Calculated properties

N_O in a-InGaZnO4 (cooling rate 270 K/ps) / HISS (remark: a learned potential made the glass; not checked against measurements, and a related check on crystals missed; a single hole may be bound too weakly) / standard deviation over sites of the effective correlation energy U 0.58 eV
cubic Y2O3, N incorporated on the O sublattice (N(O)) / r²SCAN with HSE06 band edges (remark: this method missed its lab check on levels) / 0–0 transition energy for electron capture starting from charge state 0 3.20 eV / relaxation energy for electron capture in charge state 0 0.94 eV / average phonon energy for electron capture in charge state 0 53 meV / Huang–Rhys factor (lower bound) for electron capture in the 0 charge state 17.9 / classical activation energy for non-radiative electron capture by a centre of charge 0 1.35 eV / emission linewidth at room temperature for electron capture by the 0 charge state 0.60 eV
the transition state of the gas-phase oxidative addition Ir(CH2CHCH2)(CO)2 + SiH2Cl2 → Ir(CH2CHCH2)(SiH2Cl)Cl(CO)2, singlet path / ωB97X-D3(BJ) / breaking silicon–chlorine bond distance 2.18 Å / Mayer bond order of the scissile silicon–chlorine bond 0.89 / d(Ir–Si) of the forming bond 2.66 Å / MBO of the forming Ir–Si bond 0.42 / d(Ir–Cl) of the forming bond 2.57 Å / MBO of the forming Ir–Cl bond 0.28
NH2NH* → NHNH* + H* on Mo(321) / r²SCAN+rVV10//rev-vdW-DF2 (remark: the same calculation in rev-vdW-DF2 missed its lab check) / activation energy from the adsorbed reactant 0.83 eV
α-Al2O3 (R-3c), Pd incorporated on the Al sublattice (Pd(Al)), M_tot = 1 μ_B at q = -2, M_tot = 0 μ_B at q = -3 / DD-r²SCAN / (3−/2−) level relative to the valence band maximum 7.98 eV / (3−/2−) level's depth below the conduction band minimum 2.17 eV
Mg-substituted GaN (P63mc, Ga-site dopant fraction 2.08%, dopant density 9.2×10²⁰ cm⁻³), neutral dopants in a periodic supercell, undoped r2SCAN lattice parameters, without SOC / DFT-r2SCAN (remark: not checked against measurements) / distance of the Fermi level below the top of the valence band when as many holes are added to the undoped host's rigid bands 0.133 eV / DOS at the Fermi level in the rigid-band approximation (undoped host, same hole density) 1.1e+22 per eV per cm³
a-Al2O3/a-In3GaZn2O8 stack, Ga atom (bonded to 6 O at 1.87 to 2.28 Å; 3.1 Å from the defect's centre; at the interface) at an O vacancy (charge 0; 2.8 Å into the amorphous In3GaZn2O8 from the interface) in a stack / DFT-HSE06 (remark: one small model of the interface; includes a wider rearrangement of the stack) / IAO partial charge on Ga in the ground state 1.09 e
adsorbed H2 on Ru(0001) / rev-vdW-DF2 (remark: this method missed its lab check) / adsorption energy (negative values indicate binding) -0.52 eV